PBE0-D3(BJ) gives gaseous NbF5(OMe2) a shortest Nb-F distance (centre to ligand) of 1.833 Å, a longest Nb-F distance (centre to ligand) of 1.872 Å, a Nb-O distance (centre to ligand) of 2.263 Å, an intrinsic atomic orbital charge on the central Nb of 2.17 e and a Bader charge on the central Nb of 3.15 e.
rev-vdW-DF2//r2SCAN+rVV10 predicts that H-covered Cu(110) at a coverage of 22.3 H atoms/nm², starting from the clean surface (0.72 nm^2 surface supercell) (remark: r2SCAN+rVV10 missed its lab check on level shifts) has a work function of 5.80 eV and a change in work function from the unmodified surface of 1.07 eV.
scalar-relativistic r2SCAN gives the isolated neutral Cl–Os diatomic system (lowest-energy spin-unrestricted solution found) an expectation value of S² (0.3 Å apart) of 0.76, an expectation value of S² (0.35 Å apart) of 0.76, an expectation value of S² (0.4 Å apart) of 0.76, an expectation value of S² (0.45 Å apart) of 0.76, an expectation value of S² (0.5 Å apart) of 0.76 and an expectation value of S² (0.6 Å apart) of 0.76.
PBE0-D3(BJ)//ωB97M-V predicts that the gas-phase reaction Co(acac)3 + H2O → Co(OH)(acac)2 + Hacac (acac: acetylacetonato) (remark: not checked against measurements; the products need a change of spin; the barrier from the reactants' complex may be much higher) has an activation enthalpy at 298 K (one step, from separated reactants) of 108.0 kJ/mol.
DFT (PBEsol) gives the band of the twist of SiH2 bonded to two Ge (one mode per cell) at the reacting site after the step SiH2(g) → SiH2* (at neighbouring atoms of two dimers in one row (bare Ge and bare Ge)) on clean 2×1-reconstructed Si(001) surface (supercell cross-section 2.4 nm²) (remark: not checked against measurements; the product may have lower forms) an infrared intensity (per cell, field normal to the surface) of 0.0 km/mol.
r2SCAN+rVV10//rev-vdW-DF2 predicts that the reaction Ta(NH3)Br4* → Ta(NH3)Br3* + Br* on N-terminated ε-TaN(10-11) (remark: this method puts whole depositions too far uphill) has a reaction energy (each species adsorbed separately) of -1.32 eV.
HSE06 hybrid DFT predicts that Si at an interstitial site in YAG (Y3Al5O12) (Ia-3d) (remark: a further charge may be stable; a lower state may be missing; this method missed its lab check) has a highest stable charge of 4 e and a lowest stable charge of 0.00 e.
ωB97M-V//r2SCAN+rVV10 predicts that the reaction Ru(chd)(CO)3 → RuC9H8O3(NH2)* (in which the surface's Si-N bond parts, with what it took from the surface in brackets; Ru(chd)(CO)3 = tricarbonyl(1,3-cyclohexadiene)ruthenium) at a full inhibitor layer of acetic acid (bound by AcOH + NH2* → C2H3O2* + NH3; 4.3 per nm²), less one molecule per cell, on amorphous Si3N4 surface with 4.3 NH2 nm⁻² and 4.3 NH nm⁻² (simulation cell cross-section 1.16 nm²) (remark: not checked against measurements; its edge-sharing tetrahedra may be unusually reactive; one patch of a glass that a learned potential made; the slab has a lower form) has a transition-state energy (relative to the separated reactants) of 0.58 eV, an activation barrier (from the adsorbed state) of 1.47 eV, a shift of the transition-state energy by the inhibitor (inhibited less uninhibited surface, each at its best site) of -0.39 eV and a reaction energy (from the separated reactants to the adsorbed products) of -0.81 eV.
RPBE predicts that In (I4/mmm) (remark: not checked against measurements) has a squared Drude plasma energy (along a) of 91.5 eV² and a squared Drude plasma energy (along c) of 92.3 eV².
r2SCAN+rVV10 predicts that Mo_6 cluster adsorbed on Pt(111) (unreacted adsorbed state) (remark: this method missed its lab check; rests on an intact structure that is metastable against reacting with the surface; the program warned about an electronic state) has an energy of the heaped or upright form less the flat-lying form of 0.53 eV.
r2SCAN+rVV10 predicts that polar orthorhombic (Pca21) HfO2 with Gd on 12.5% of the cation sites, Si on 6.25% of the cation sites and compensating vacancies on 3.12% of the O sites (stress-free, one quasi-random Hf26Gd4Si2O62 cell) (remark: the polar phase is strongly distorted) has a volume per cation site of 34.20 Å³ and a mean polar displacement of the anions from their fluorite sites of 0.156 Å.
scalar-relativistic Hartree-Fock gives the isolated neutral K–Zr diatomic system (ΔE = E_pair − ΣE_atom, lowest electronic state identified) (remark: not checked against measurements) an interaction energy (0.6 Å apart) of 809.0 eV, an interaction energy (0.7 Å apart) of 506.5 eV, an interaction energy (0.8 Å apart) of 325.6 eV, an interaction energy (0.9 Å apart) of 211.2 eV, an interaction energy (1 Å apart) of 140.2 eV and an interaction energy (1.1 Å apart) of 95.23 eV.
rev-vdW-DF2 on r2SCAN+rVV10 geometries predicts that one Ne atom in amorphous-phase Al2O3 (most stable location in one simulation box, center-to-nearest-atom distance in undisturbed glass: 2.58 Å, shortest contact: Ne···O 2.65 Å) (remark: not checked against measurements; a learned potential made the glass) has a solution energy (from the free gas, negative if bound) of 0.17 eV.
ωB97M-V//ωB97X-D3(BJ) gives the gas-phase dissociation TaF5(thf)⁻ → TaF4(thf) + F⁻ (thf: tetrahydrofuran) (remark: not checked against measurements) a dissociation energy at 0 K of 3.42 eV.
r2SCAN+SOC predicts that antifluorite Ir2P (remark: not checked against measurements; the lattice has imaginary phonons at 295 K in one or more functionals) has a Fermi surface area summed over both spins of 32.5 Å⁻², a mean Fermi velocity of 10.5 ×10⁵ m/s and a density of states at the Fermi level of 0.294 states/(eV atom).
r2SCAN meta-GGA gives an In atom (bonded to 5 O and 1 H; to 6 O without the defect; 2.01 Å from the defect) at an O vacancy holding one H (charge +1; as H on metal; the missing O was bonded to 1 In and 2 Ga; nearest metals Ga at 1.7 Å, In at 2.2 Å, Ga at 2.4 Å, Ga at 2.7 Å and Ga at 3.5 Å) in amorphous In-Ga oxide (In:Ga = 3:1) (remark: such values missed their lab check, which had only other elements; a learned potential made the glass) a quadrupole coupling C_Q of ¹¹⁵In of 136 MHz and a field-gradient asymmetry η of 0.52.
optB88-vdW//rev-vdW-DF2 gives the reaction Ru(CH2CHCHCH2)(CO)3(g) + 3 CH3OH(g) → Ru(s) + CH2CHCHCH2(g) + 6 HCHO(g) (remark: this method missed its lab check, putting depositions too far uphill) an electronic reaction energy of 4.91 eV, a reaction free energy with each gas at 1 bar (200 °C) of 2.29 eV, a reaction free energy with each gas at 1 bar (300 °C) of 1.85 eV and a reaction free energy with each gas at 1 bar (400 °C) of 1.41 eV.
scalar-relativistic PBE0 predicts that the isolated neutral Cl–Ge diatomic system (ΔE = E_pair − ΣE_atom, lowest electronic state identified) (remark: not checked against measurements) has an interaction energy (1.1 Å apart) of 57.03 eV, an interaction energy (1.2 Å apart) of 36.20 eV, an interaction energy (1.3 Å apart) of 21.96 eV, an interaction energy (1.4 Å apart) of 12.39 eV, an interaction energy (1.5 Å apart) of 6.054 eV and an interaction energy (1.6 Å apart) of 1.930 eV.
HISS gives a P substitutional on O in monoclinic HfO2 (on O bonded to 3 Hf at 2.08 Å on average, magnetization 1 μB per cell at charge +2 and 0 μB per cell at charge +1, not the lowest-energy form at charge +1) (remark: it has rearranged away from the named sites; one charge is never the lowest (negative U)) a mass-weighted displacement ΔQ between the charge states (+2/+1) of 2.37 amu^½ Å and a largest displacement of an atom between the charge states (+2/+1) of 0.18 Å.
r2SCAN+rVV10//rev-vdW-DF2 gives the reaction CH2CC* + O* → CHCC* + OH* on Mo(321) (remark: not checked against measurements) a reaction energy (each species adsorbed separately) of 0.22 eV.
collision theory for hard spheres 5 Å across predicts that the gas-phase abstraction Ti(N(CH3)2)4 + OH → Ti(CH3NCH2)(N(CH3)2)3 + H2O (remark: not checked against measurements; no saddle was found, and the real rate may be far lower) has a log10 of an upper bound on the rate constant in cm³ molecule⁻¹ s⁻¹ (100 °C, high-pressure limit) of -9.3, a log10 of an upper bound on the rate constant in cm³ molecule⁻¹ s⁻¹ (200 °C, high-pressure limit) of -9.2, a log10 of an upper bound on the rate constant in cm³ molecule⁻¹ s⁻¹ (300 °C, high-pressure limit) of -9.2 and a log10 of an upper bound on the rate constant in cm³ molecule⁻¹ s⁻¹ (400 °C, high-pressure limit) of -9.1.
PBEsol on HSE06 geometries predicts that a complex of a C vacancy defect and an As substitutional on Si in 4H-SiC (4H polytype, charge +2, spin 1/2, on the hexagonal site of C and the hexagonal site of Si, about C3v symmetry, nucleus: As with 3 C at 1.95 Å, part of the defect and with the most spin) (remark: the isotropic part lacks core polarization; in a test radical the isotropic part was over 25% off the all-electron value) has an isotropic ⁷⁵As hyperfine coupling a of 1076 MHz and an axial ⁷⁵As hyperfine coupling b (A∥ = a + 2b) of 76.6 MHz.
DFT-LDA predicts that layered hexagonal (held flat) Al0.75Sc0.25N with Ca on 4.17% of the cation sites and Zr on 4.17% of the cation sites (stress-free, one quasi-random Al32Sc12Zr2Ca2N48 cell) (remark: not checked against measurements) has a lattice constant a of 3.424 Å and a lattice constant c of 4.258 Å.
transition-state theory with Eckart tunneling on ωB97M-V//ωB97X-D3(BJ) gives the protonolysis reaction MoO2I2(g) + N2H4(g) → MoO2(NH2NH)I(g) + HI(g) (remark: this method missed its lab check on rates) a log10 of the reaction probability per collision (100 °C, high-pressure limit) of -5.9, a log10 of the reaction probability per collision (200 °C, high-pressure limit) of -5.9, a log10 of the reaction probability per collision (300 °C, high-pressure limit) of -6.0 and a log10 of the reaction probability per collision (400 °C, high-pressure limit) of -5.9.
B2GP-PLYP-D3(BJ)//ωB97X-D3(BJ) gives gaseous PtF (name: platinum monofluoride) (remark: not checked against measurements; includes a large, rough spin-orbit shift) a vertical ionization energy of 10.05 eV and an anion vertical detachment energy of 2.33 eV.
r2SCAN+rVV10 gives one H2O molecule in hydrogenated amorphous silicon, with 10% H (modelled as H12Si108) (at one cell's bottleneck, in a ring of 10 Si atoms, centred 1.96 Å from the nearest atom of the undisturbed glass, closest contact O to Si 1.94 Å, at the transition state) (remark: a learned potential made the glass; bonds of the glass change; for the intact gas, which may also react with the glass; the gas is partly an ion, which semilocal DFT favours; a lower path may be missing) a harmonic wavenumber of the guest with the glass held still (7th highest mode) of 350 cm-1 and a harmonic wavenumber of the guest with the glass held still (8th highest mode) of 300 cm-1.
r2SCAN ΔSCF on HSE06 geometries predicts that a Si atom (bonded to 1 H at 1.48 Å, 2 O at 1.60 to 1.63 Å and 1 Ge at 2.38 Å; 1.1 Å into the amorphous SiO2 from the interface) in a stack of SiO2 on (001)-oriented Ge (remark: atoms' shifts narrowly missed their lab check; one small model of the interface; the frozen core made Si's shifts 12% too large in test molecules) has a core-level Si 2p binding-energy shift (relative to the mean line inside the amorphous SiO2) of -1.86 eV.
r2SCAN meta-GGA predicts that the β-Ga2O3 (-111) twin boundary has a shortest Ga-Ga distance of 2.95 Å, a shortest Ga-O distance of 1.79 Å and a shortest O-O distance of 2.49 Å.
r2SCAN+rVV10 gives polar orthorhombic (Pca21) ZrO2 with In on 6.25% of the cation sites and Ta on 6.25% of the cation sites (zero stress, single Zr28In2Ta2O64 SQS, lowest-energy unconstrained switching path found, 32 f.u. reversed) a volume per cation site (at the transition state) of 33.92 Å³ and a calculated band gap (at the transition state) of 4.3 eV.
HSE06 hybrid DFT gives a Mg substitutional on Sn in tetragonal rutile SnO2 (charge 0, spin 1, about C2v symmetry, nucleus: Sn with 6 O at 2.01 to 2.08 Å, 4.68 Å from the atom with the most spin, mean of 2 alike) (remark: the isotropic part lacks core polarization) a principal ¹¹⁹Sn hyperfine value (smallest in size) of 7.76 MHz, a principal ¹¹⁹Sn hyperfine value (middle in size) of 7.89 MHz and a principal ¹¹⁹Sn hyperfine value (largest in size) of 8.21 MHz.
ωB97M-V/SMD//B3LYP-D4 predicts that the aqueous cleavage of the Si-Si bond of Si(OH)3-SiH3 (a cluster model of silicon) by HF with HCl (3 further explicit waters, etchant at 1 mol/L, its parts already together, associative path) (remark: this method missed its lab check) has a Gibbs energy of the reactant complex relative to the separated reactants (25 °C) of 17.2 kJ/mol, a Gibbs energy of the first transition state relative to the separated reactants (Si-F forms and H transfer, 25 °C) of 59.7 kJ/mol, a Gibbs energy of the intermediate relative to the separated reactants (adduct, 25 °C) of 44.9 kJ/mol, a Gibbs energy of the second transition state relative to the separated reactants (Si-Si breaks and 2 H transfers, 25 °C) of 89.3 kJ/mol and a Gibbs energy of the product complex relative to the separated reactants (25 °C) of -121.7 kJ/mol.
r2SCAN meta-GGA gives H_i in amorphous InGaZnO4 generated with a cooling rate of 3 K/ps (-1 charge state, Ga–OH–In hydroxyl, d(Ga–O) = 1.92 Å, d(In–O) = 2.18 Å, d(H···O) = 2.08 Å to the next O) (remark: a learned potential made the glass; this method's wavenumbers just missed their lab check) a harmonic O-H stretch wavenumber of 3613 cm-1, a O-H bond length of 0.971 Å and a Bader charge of H of 0.59 e.